crystal & case & method & remark & ¹⁷O quadrupolar coupling constant C_Q [MHz] \\
\hline
low-density amorphous InGaZnO4 (4.75 g/cm³) & O atom (bonded to 1 In, 1 Ga and 2 Zn at 1.90 to 2.48 Å), quenched structure 2, no defects & r2SCAN with semicore states & such values missed their lab check; a learned potential made the glass & 2.97 \\